compound & case & method & remark & ⁷⁵As isotropic hyperfine coupling constant a$_{iso}$ [MHz] & axial hyperfine interaction parameter b for ⁷⁵As (where A∥ = a + 2b) [MHz] \\
\hline
gallium arsenide (GaAs) & Ga–C defect pair (Ga$_\text{As}$–C$_\text{As}$), charge 0, spin 1/2, about Cs symmetry, nucleus: As with 4 Ga at 2.45 to 2.47 Å, 4.02 Å from the atom with the most spin, mean of 2 alike & r2SCAN on HSE06 geometries & probably depends on the cell's size; the isotropic part lacks core polarization; in a test radical the isotropic part was over 25% off the all-electron value & 39.3 & 24.0 \\